Computed values

Crystal & System & Functional & Remark & Energy relative to the polar orthorhombic Pca2_1 phase [meV per formula unit] \\
\hline
monoclinic (P21/c) Hf0.5Zr0.5O2 with Tm on 6.25% of the cation sites and compensating vacancies on 1.56% of the O sites & stress-free, one quasi-random Hf15Zr15Tm2O63 cell & LDA & not checked against measurements & -34.3 \\
monoclinic (P21/c) HfO2 with Sc on 3.12% of the cation sites and P on 3.12% of the cation sites & stress-free, one quasi-random Hf30ScPO64 cell & HSE06 on r2SCAN+rVV10 geometries & not checked against measurements & -73.2 \\
antipolar orthorhombic Pbca HfO2 with cation fractions of 6.25% barium and 6.25% molybdenum & stress-free, one quasi-random Hf28Ba2Mo2O64 cell & r2SCAN+rVV10 & not checked against measurements & -10.4 \\
P42/nmc ZrO2 containing 6.25 cation% La, compensating O vacancies on 1.56% and further uncompensated O vacancies on 3.12% of the O sites & stress-free, one quasi-random Zr30La2O61 cell & r2SCAN & the same calculation in r2SCAN+rVV10 missed its lab check & -11.1 \\